DFT results

When a neutral Sr vacancy in Sr2NbTiO6 (P4/mmm) (30-atom cell, from the pure elements) is calculated with LDA (remark: doubtful: it includes the strain energy of another functional's geometry), the defect formation enthalpy ΔHf is 4.64 eV.
We ran LDA on the neutral tin vacancy in ZrSn3S8 (R-3m) (24-atom simulation cell, with respect to the elemental phases) (remark: doubtful: it includes the strain energy of another functional's geometry) and found that its defect formation enthalpy ΔHf is 2.29 eV.